transition-state theory on rev-vdW-DF2//r2SCAN+rVV10 run on a-HfO2 (6.7 OH/nm²), reaction [C4H9S]* + Y(MeCp)3 → MeCp* + [C4H9S]Y(MeCp)2 (Y(MeCp)3 = tris(methylcyclopentadienyl)yttrium) at a full inhibitor layer of butanethiol (bound by BuSH + OH* → C4H9S* + H2O; 3.3 per nm²), 1.19 nm² cell, gas at 10 Pa (remark: not checked against measurements; in the adsorbed product the ligand only bridges to the surface; one patch of a glass that a learned potential made; with estimated vibrations) finished: Arrhenius activation energy for product desorption into the gas phase at 250 °C = 1.35 eV, log10 of the first-order rate constant for desorption of the gaseous product in s⁻¹ at 250 °C = 8.3
rev-vdW-DF2//r2SCAN+rVV10 run on bare Cu(111), reaction Al(iBu)3 → C12H26Al* + H* (by C-H scission; Al(iBu)3 = triisobutylaluminium) at a full inhibitor layer of aniline (bound by aniline → C6H6N* + ½ H2; 5.4 per nm²), less one molecule per cell,, 1.48 nm² cell (remark: not checked against measurements) finished: transition-state energy relative to the separated reactants = 1.25 eV, activation energy Ea referenced to the adsorbed state = 1.88 eV, inhibitor-induced shift in transition-state energy (inhibited minus uninhibited surface, each at its best site) = 1.71 eV, ΔEr for forming the adsorbed products from the non-interacting reactants = 0.84 eV
transition-state theory on optB88-vdW//r2SCAN+rVV10 run on clean tungsten (110) surface, reaction HfCp(NMe2)3 → Hf(C5H5)(NMe2)2* + NMe2* (HfCp(NMe2)3 = (cyclopentadienyl)tris(dimethylamido)hafnium) at a full inhibitor layer of (dimethylamino)dimethyl(octyl)silane (bound by SiMe2(nOct)(NMe2) → SiC11H26N* + CH3*; 1.3 per nm²), 1.48 nm² cell, gas at 10 Pa (remark: not checked against measurements; an unconfirmed saddle; the inhibitors move aside, over an unknown barrier; the product can fall back, so it assumes a further step that takes 1 s; with estimated vibrations) finished: log10 of the net turnover frequency in s⁻¹ at 150 °C, neglecting competing reactions = -24.4, log10 of the net turnover frequency in s⁻¹ at 250 °C, neglecting competing reactions = -23.5, log10 of the net turnover frequency in s⁻¹ at 350 °C, neglecting competing reactions = -23.0
transition-state theory on optB88-vdW//r2SCAN+rVV10 run on bare tetragonal W2N(001), β-Mo2N-type, bis(ethylcyclopentadienyl)ruthenium adsorbed on a full inhibitor layer of (dimethylamino)trimethylsilane (bound by SiMe3(NMe2) → SiC5H14N* + ½ H2; 2.0 per nm²), less one molecule per cell,, 1.46 nm² cell, gas at 10 Pa (remark: not checked against measurements; its electronic state is in doubt; the slab has a lower form; with estimated vibrations) finished: log10 of the equilibrium fractional coverage by the intact molecule at 250 °C, ignoring reactions = -4.6
transition-state theory on r2SCAN+rVV10 run on methylated amorphous SiO2 with 2.8 Si-CH3/nm² and 1.4 OH/nm² (model of SiOCH), reaction OH* + Si(OH)(OtBu)3 → C12H27O4Si* + H2O (Si(OH)(OtBu)3 = tris(tert-butoxy)(hydroxy)silane) at a full inhibitor layer of (dimethylamino)trimethylsilane (bound by SiMe3(NMe2) + H* → SiC3H9* + C2H7N; 0.7 per nm²), 1.45 nm² cell, gas at 10 Pa (remark: not checked against measurements; one patch of a glass that a learned potential made; the slab may have a lower form; with estimated vibrations) finished: Arrhenius Ea of the reaction from the adsorbed state at 250 °C = 1.74 eV, log10 of the pre-exponential factor for the reaction from the adsorbed state in s⁻¹ at 250 °C = 12.1, log k (base 10, k in s⁻¹) for the surface reaction from the adsorbed state at 250 °C = -4.6, log10 of the back-reaction rate constant in s⁻¹ at 250 °C = 9.5, log10 of the reaction probability at 250 °C = -16.4
r2SCAN+rVV10 run on clean TiN(100) surface, tricarbonyl(cycloheptatriene)molybdenum adsorbed on a full inhibitor layer of aniline (bound by aniline → C6H6N* + ½ H2; 4.5 per nm²), 1.78 nm² cell (remark: not checked against measurements) finished: molecular adsorption energy (negative if bound) = -0.52 eV
transition-state theory on optB88-vdW//r2SCAN+rVV10 run on bare amorphous Al2O3 surface, reaction Ru(tmm)(CO)3 → RuC7H6O3* (in which its C bonds to the surface's O; Ru(tmm)(CO)3 = tricarbonyl(trimethylenemethane)ruthenium), 1.11 nm² cell, gas at 10 Pa (remark: r2SCAN+rVV10 missed its lab check on sticking probabilities; one patch of a glass that a learned potential made; the adsorbed molecule has a nearly broken bond; with estimated vibrations) finished: log k (base 10, k in s⁻¹) for the surface reaction from the adsorbed state at 250 °C = 5.4
transition-state theory on r2SCAN+rVV10 run on bare Ru(0001), reaction Ru(tmm)(CO)3 → Ru(tmm)(CO)2* + CO* (Ru(tmm)(CO)3 = tricarbonyl(trimethylenemethane)ruthenium) at a full inhibitor layer of imidazole (bound by imidazole → C3H3N2* + ½ H2; 4.4 per nm²), less one molecule per cell,, 1.57 nm² cell, gas at 10 Pa (remark: not checked against measurements; from a constrained structure, not a true saddle; the inhibitors move aside, over an unknown barrier; the top may be a constrained point on the way into the layer; with estimated vibrations) finished: log10 of the pre-exponential factor for the reaction from the adsorbed state in s⁻¹ at 250 °C = 12.8, log k (base 10, k in s⁻¹) for the surface reaction from the adsorbed state at 250 °C = 1.1
ωB97M-V//r2SCAN+rVV10 run on Si3N4 (amorphous, 4.3 F and 4.3 NH per nm² of surface), reaction F* + Hf(MeCp)2Me(OMe) → OMe* + Hf(MeCp)2MeF (Hf(MeCp)2Me(OMe) = methoxo(methyl)bis(methylcyclopentadienyl)hafnium), 1.16 nm² cell (remark: r2SCAN+rVV10 missed its lab check on barriers; a higher saddle may lie on the way; its edge-sharing tetrahedra may be unusually reactive; one patch of a glass that a learned potential made; the slab has a lower form) finished: activation energy Ea referenced to the adsorbed state = 0.98 eV, transition-state energy relative to the separated reactants = -0.17 eV